According to DFT-r2SCAN, La2ZrTiIr2 (space group Ibam) has an atomic volume of 23.7 Å³ per atom.